| crystal | symmetry | system | functional | strain energy [meV atom⁻¹] | average in-plane normal stress (+ tensile, − compressive) [GPa] |
|---|---|---|---|---|---|
| monoclinic Ge1 O12 Si4 Sn1 | C2 | biaxially strained by -1% in the (001) plane | PET-OMat-S (machine-learned potential) | 0.852 | -0.946 |